First-principles data

When In2Ga3AlN6 (Pm) is calculated with GFN1-xTB (tight binding), the mean atomic volume is 14.2 Å3/atom.

When SnHfGe2 (R3m) is calculated with PBE, the mean atomic volume is 29.5 Å3/atom.

When SrPbAsI (Pmm2) is calculated with PBE+D3(BJ), the mean atomic volume is 45.2 Å3/atom.

We ran PBE on TiW (Cmmm) and found that its mean atomic volume is 16.2 Å3/atom.

We ran PBEsol on Pd4B3 (C2/c) and found that its mean atomic volume is 11.0 Å3/atom.

When HfNbCN (P21/m) is calculated with SevenNet-l3i5 (machine-learned potential), the mean atomic volume is 11.7 Å3/atom.

We ran PET-MAD-S 1.6 (machine-learned potential) on SrZrBi2 (R-3m) and found that its mean atomic volume is 32.2 Å3/atom.

We ran SevenNet-l3i5 (machine-learned potential) on ordered Ge0.75Si0.25O2 (R-3) ((0001) biaxial strain, ε = +1.2%) and found that its mean atomic volume is 8.7 Å3/atom.